Calculated properties

Formula & Symmetry & Case & Functional & Result \\
\hline
ScCrO4 & I41/amd & vanadium at the Cr position, 1 of 6 replaced & DFT-HSE06 & DOS within ~0.4 eV of E_F 0.002 states/eV per atom; net spin magnetic moment per cell 5 μ_B; highest spin moment of any atom 0.848 μ_B \\
Nb2Cr3Co & R-3m & Cu substituting for Co, 1 in 4 & DFT-HSE06 & DOS within ~0.4 eV of E_F 0.768 states/eV per atom \\
Mn2Pd5Sb & Pbam & - & vdW-DF2 & DOS within ~0.4 eV of E_F 0.523 states/eV per atom; highest spin moment of any atom 3.900 μ_B \\
tantalum(IV) sulfide & R-3m & - & DFT-HSE06 & DOS within ~0.4 eV of E_F 0.363 states/eV per atom \\
HfZr2Tl6Ga3 & Fmmm & - & DFT-PBEsol & DOS within ~0.4 eV of E_F 0.385 states/eV per atom; polycrystalline shear modulus in the Voigt-Reuss-Hill approximation 42.82 GPa; E_Hill 110.0 GPa; ω_max(Γ) of the simulation cell 173.4 cm^-1; ZrTl2Ga–HfTl2Ga mixing energy (I4/mmm endmembers as reference) -0.523 meV per atom; ν (Hill average) 0.284 \\
YAg4Al8 & C2/m & neutral Al vacancy (12-fold site), 26-atom cell & DFT (LDA) & DOS within ~0.4 eV of E_F 0.290 states/eV per atom \\
Rh2AlGaGe & Cm & - & OFR2 & DOS within ~0.4 eV of E_F 0.446 states/eV per atom \\
Al2TeS & P4/mmm & - & DFT-HSE06 & DOS within ~0.4 eV of E_F 0.281 states/eV per atom \\
Cu3PS4 & P-43m & neutral Cu vacancy, 32-atom cell & MGGAC & DOS within ~0.4 eV of E_F 0.381 states/eV per atom \\
Sc3Sn2Si3 & P-62m & - & MS2 & DOS within ~0.4 eV of E_F 0.414 states/eV per atom \\
Ti5Al2N3 & R-3m & Hf substituting for Ti (site 2 of 3), 1 in 20 & HSE12 & DOS within ~0.4 eV of E_F 0.319 states/eV per atom \\
D019 Ti3In & - & Na at the Ti position (Na_Ti), 16.7% Na doping & SOGGA & DOS within ~0.4 eV of E_F 1.354 states/eV per atom \\